Calculated properties

With r2SCAN, we obtain for AuAgHf₂ (Pmma) a Vzz(Ag) of -5.80 ×10²¹ V/m² and an asymmetry parameter η of the Ag EFG tensor of 0.42.
With r2SCAN, we obtain for InPd₂Si (P2₁/c) a Vzz(In) of -8.02 ×10²¹ V/m², an asymmetry parameter η of the In EFG tensor of 0.60, a modulus of the indium nuclear quadrupole coupling e²Qq/h of 150 MHz, a maximum indium nuclear quadrupole resonance (NQR) frequency of 24.2 MHz, a Vzz(Si) of 3.19 ×10²¹ V/m² and an asymmetry parameter η of the Si EFG tensor of 0.54.
Calculations on SnV₅P₆O₂₄ (P1) with r2SCAN+U yield a Vzz(Sn) of 1.85 ×10²¹ V/m² and an asymmetry parameter η of the Sn EFG tensor of 0.56.
With r2SCAN, we obtain for TaMgLaCaO₆ (Pc) a Vzz(Ca) of -2.18 ×10²¹ V/m², an asymmetry parameter η of the Ca EFG tensor of 0.09, a modulus of the calcium nuclear quadrupole coupling e²Qq/h of 2.15 MHz, a maximum calcium nuclear quadrupole resonance (NQR) frequency of 0.461 MHz, a Vzz(La) of -11.5 ×10²¹ V/m² and an asymmetry parameter η of the La EFG tensor of 0.34.
With r2SCAN, we obtain for Ir₄VY₂Si₃ (P4̄m2) a Vzz(Y) of 4.04 ×10²¹ V/m², an asymmetry parameter η of the Y EFG tensor of 0.42 and a Vzz(V) of -0.03 ×10²¹ V/m².
Calculations on NbCrGe (P-62m) with r2SCAN yield a Vzz(Nb) of -3.54 ×10²¹ V/m², an asymmetry parameter η of the Nb EFG tensor of 0.14, a modulus of the niobium nuclear quadrupole coupling e²Qq/h of 27.4 MHz, a maximum niobium nuclear quadrupole resonance (NQR) frequency of 4.56 MHz, a Vzz(Cr) of -0.72 ×10²¹ V/m² and an asymmetry parameter η of the Cr EFG tensor of 0.42.
Calculations on Tl₃RbBr₈ (C2/m) with r2SCAN+rVV10 yield a Vzz(Rb) of -4.24 ×10²¹ V/m², an asymmetry parameter η of the Rb EFG tensor of 0.35, a modulus of the rubidium nuclear quadrupole coupling e²Qq/h of 13.7 MHz and a maximum rubidium nuclear quadrupole resonance (NQR) frequency of 6.98 MHz.
Calculations on ZnGe₂As₃ (Cc) with r2SCAN yield a Vzz(Zn) of 1.01 ×10²¹ V/m², an asymmetry parameter η of the Zn EFG tensor of 0.97, a modulus of the zinc nuclear quadrupole coupling e²Qq/h of 2.99 MHz and a maximum zinc nuclear quadrupole resonance (NQR) frequency of 0.794 MHz.
Calculations on YScAg2 (P4/mmm) with r2SCAN yield a Vzz(Ag) of 3.52 ×10²¹ V/m² and an asymmetry parameter η of the Ag EFG tensor of 0.94.
With r2SCAN, we obtain for HfCaAs₂ (R3̄m) a Vzz(Ca) of -0.09 ×10²¹ V/m², an asymmetry parameter η of the Ca EFG tensor of 0.00, a modulus of the calcium nuclear quadrupole coupling e²Qq/h of 0.090 MHz, a maximum calcium nuclear quadrupole resonance (NQR) frequency of 0.019 MHz, a Vzz(Hf) of -4.64 ×10²¹ V/m² and an asymmetry parameter η of the Hf EFG tensor of 0.00.
Calculations on MgAgF₆ (P1̄) with r2SCAN yield a Vzz(Ag) of -19.1 ×10²¹ V/m², an asymmetry parameter η of the Ag EFG tensor of 0.03, a Vzz(Mg) of -1.65 ×10²¹ V/m², an asymmetry parameter η of the Mg EFG tensor of 0.10, a modulus of the magnesium nuclear quadrupole coupling e²Qq/h of 7.93 MHz and a maximum magnesium nuclear quadrupole resonance (NQR) frequency of 2.37 MHz.
With r2SCAN, we obtain for CsNbN2 (Fd-3m) a Vzz(Cs) of 0.00 ×10²¹ V/m², a Vzz(Nb) of 0.00 ×10²¹ V/m², a Vzz(N) of -2.24 ×10²¹ V/m², an asymmetry parameter η of the N EFG tensor of 0.00, a modulus of the nitrogen nuclear quadrupole coupling e²Qq/h of 1.11 MHz and a maximum nitrogen nuclear quadrupole resonance (NQR) frequency of 0.830 MHz.
Calculations on SnIr₃Sr₂ (R3̄m) with r2SCAN yield a Vzz(Sr) of -0.57 ×10²¹ V/m², an asymmetry parameter η of the Sr EFG tensor of 0.00, a modulus of the strontium nuclear quadrupole coupling e²Qq/h of 4.24 MHz, a maximum strontium nuclear quadrupole resonance (NQR) frequency of 0.706 MHz, a Vzz(Sn) of -8.21 ×10²¹ V/m² and an asymmetry parameter η of the Sn EFG tensor of 0.00.
Calculations on Sr3SnSe4 (P4/mmm) with r2SCAN+rVV10 yield a Vzz(Sn) of 1.21 ×10²¹ V/m² and an asymmetry parameter η of the Sn EFG tensor of 0.00.
Calculations on NiCa₂PoO₆ (P2₁/c) with r2SCAN+U yield a Vzz(Ca) of -2.65 ×10²¹ V/m², an asymmetry parameter η of the Ca EFG tensor of 0.41, a modulus of the calcium nuclear quadrupole coupling e²Qq/h of 2.62 MHz, a maximum calcium nuclear quadrupole resonance (NQR) frequency of 0.551 MHz, a Vzz(Ni) of -0.50 ×10²¹ V/m² and an asymmetry parameter η of the Ni EFG tensor of 0.23.
Calculations on C₈H₂₁NO₃Se (P1̄) with r2SCAN+rVV10 yield a Vzz(N) of -0.32 ×10²¹ V/m², an asymmetry parameter η of the N EFG tensor of 0.08, a modulus of the nitrogen nuclear quadrupole coupling e²Qq/h of 0.158 MHz, a maximum nitrogen nuclear quadrupole resonance (NQR) frequency of 0.122 MHz, a Vzz(Se) of -34.5 ×10²¹ V/m² and an asymmetry parameter η of the Se EFG tensor of 0.50.
With r2SCAN, we obtain for Ag5BS4 (Pmmn) a Vzz(B) of -0.17 ×10²¹ V/m², an asymmetry parameter η of the B EFG tensor of 0.23, a modulus of the boron nuclear quadrupole coupling e²Qq/h of 0.165 MHz and a maximum boron nuclear quadrupole resonance (NQR) frequency of 0.083 MHz.
Calculations on PtTa₄Si (P4/mcc) with r2SCAN yield a Vzz(Ta) of 9.73 ×10²¹ V/m², an asymmetry parameter η of the Ta EFG tensor of 0.13, a modulus of the tantalum nuclear quadrupole coupling e²Qq/h of 746 MHz, a maximum tantalum nuclear quadrupole resonance (NQR) frequency of 160 MHz, a Vzz(Si) of 3.88 ×10²¹ V/m² and an asymmetry parameter η of the Si EFG tensor of 0.00.
With r2SCAN+rVV10, we obtain for Ba₃GeCl₂ (Immm) a Vzz(Ge) of -3.63 ×10²¹ V/m², an asymmetry parameter η of the Ge EFG tensor of 0.64, a modulus of the germanium nuclear quadrupole coupling e²Qq/h of 17.2 MHz, a maximum germanium nuclear quadrupole resonance (NQR) frequency of 2.77 MHz, a Vzz(Cl) of 0.92 ×10²¹ V/m² and an asymmetry parameter η of the Cl EFG tensor of 0.52.
With r2SCAN, we obtain for SnPd₈As₂ (C2/m) a Vzz(Sn) of -10.8 ×10²¹ V/m², an asymmetry parameter η of the Sn EFG tensor of 0.50, a Vzz(As) of -4.55 ×10²¹ V/m², an asymmetry parameter η of the As EFG tensor of 0.08, a modulus of the arsenic nuclear quadrupole coupling e²Qq/h of 34.2 MHz and a maximum arsenic nuclear quadrupole resonance (NQR) frequency of 17.1 MHz.
Calculations on Y₂Ba₃O₆ (I4/mmm) with r2SCAN yield a Vzz(Y) of 15.4 ×10²¹ V/m² and an asymmetry parameter η of the Y EFG tensor of 0.00.
With r2SCAN, we obtain for CrVB (Pnma) a Vzz(V) of 0.74 ×10²¹ V/m², an asymmetry parameter η of the V EFG tensor of 0.21, a modulus of the vanadium nuclear quadrupole coupling e²Qq/h of 0.932 MHz, a maximum vanadium nuclear quadrupole resonance (NQR) frequency of 0.199 MHz, a Vzz(Cr) of 2.37 ×10²¹ V/m² and an asymmetry parameter η of the Cr EFG tensor of 0.68.
With r2SCAN, we obtain for Ti4N5 (I4/m) a Vzz(Ti) of -3.13 ×10²¹ V/m², an asymmetry parameter η of the Ti EFG tensor of 0.76, a modulus of the titanium nuclear quadrupole coupling e²Qq/h of 18.7 MHz and a maximum titanium nuclear quadrupole resonance (NQR) frequency of 3.76 MHz.
Calculations on Al₄Ga₅Ag₂ (C2/m) with r2SCAN yield a Vzz(Ag) of -3.84 ×10²¹ V/m² and an asymmetry parameter η of the Ag EFG tensor of 0.66.
With r2SCAN, we obtain for CuPd₆Ni₅ (Immm) a Vzz(Cu) of -0.65 ×10²¹ V/m², an asymmetry parameter η of the Cu EFG tensor of 0.07, a modulus of the copper nuclear quadrupole coupling e²Qq/h of 3.48 MHz and a maximum copper nuclear quadrupole resonance (NQR) frequency of 1.74 MHz.
With r2SCAN+U, we obtain for ScCoLa₂O₆ (Fm3̄m) a Vzz(La) of 0.00 ×10²¹ V/m², a Vzz(Co) of 0.00 ×10²¹ V/m², a Vzz(Sc) of 0.00 ×10²¹ V/m², a Vzz(O) of 2.98 ×10²¹ V/m², an asymmetry parameter η of the O EFG tensor of 0.00 and a modulus of the oxygen nuclear quadrupole coupling e²Qq/h of 1.84 MHz.
With r2SCAN+rVV10, we obtain for VCuCaTe₃ (P2₁/m) a Vzz(Ca) of 1.41 ×10²¹ V/m², an asymmetry parameter η of the Ca EFG tensor of 0.94, a modulus of the calcium nuclear quadrupole coupling e²Qq/h of 1.39 MHz, a maximum calcium nuclear quadrupole resonance (NQR) frequency of 0.270 MHz, a Vzz(Cu) of 1.21 ×10²¹ V/m² and an asymmetry parameter η of the Cu EFG tensor of 0.29.
Calculations on ZrNb₃P₆O₂₄ (R3) with r2SCAN yield a Vzz(Zr) of 2.52 ×10²¹ V/m², an asymmetry parameter η of the Zr EFG tensor of 0.00, a modulus of the zirconium nuclear quadrupole coupling e²Qq/h of 10.7 MHz and a maximum zirconium nuclear quadrupole resonance (NQR) frequency of 3.22 MHz.
Calculations on RbMo3Te3 (P63/m) with r2SCAN+rVV10 yield a Vzz(Rb) of 1.92 ×10²¹ V/m², an asymmetry parameter η of the Rb EFG tensor of 0.00, a modulus of the rubidium nuclear quadrupole coupling e²Qq/h of 6.21 MHz, a maximum rubidium nuclear quadrupole resonance (NQR) frequency of 3.10 MHz, a Vzz(Mo) of -6.89 ×10²¹ V/m² and an asymmetry parameter η of the Mo EFG tensor of 0.44.
With r2SCAN, we obtain for Pt₂PdAs (Cmcm) a Vzz(As) of -4.39 ×10²¹ V/m², an asymmetry parameter η of the As EFG tensor of 0.75, a modulus of the arsenic nuclear quadrupole coupling e²Qq/h of 33.0 MHz and a maximum arsenic nuclear quadrupole resonance (NQR) frequency of 18.0 MHz.
With r2SCAN, we obtain for SrO₃ (Aea2) a Vzz(Sr) of -5.32 ×10²¹ V/m², an asymmetry parameter η of the Sr EFG tensor of 0.42, a modulus of the strontium nuclear quadrupole coupling e²Qq/h of 39.2 MHz and a maximum strontium nuclear quadrupole resonance (NQR) frequency of 6.44 MHz.
Calculations on Y5CoTe2 (Pnma) with r2SCAN+rVV10 yield a Vzz(Co) of -2.61 ×10²¹ V/m², an asymmetry parameter η of the Co EFG tensor of 0.71, a modulus of the cobalt nuclear quadrupole coupling e²Qq/h of 26.5 MHz, a maximum cobalt nuclear quadrupole resonance (NQR) frequency of 5.37 MHz, a Vzz(Te) of -4.87 ×10²¹ V/m² and an asymmetry parameter η of the Te EFG tensor of 0.47.